First-principles data

1. rutile tin dioxide in P42/mnm, oxygen vacancy defect, charge +1, spin 1/2, about C2v symmetry, nucleus: Sn with 6 O at 2.05 to 2.09 Å, 4.82 Å from the atom with the most spin, mean of 4 alike: r²SCAN on HSE06 geometries (remark: the isotropic part lacks core polarization) isotropic ¹¹⁹Sn hyperfine coupling a -161 MHz, axial ¹¹⁹Sn hyperfine coupling b (A∥ = a + 2b) -0.61 MHz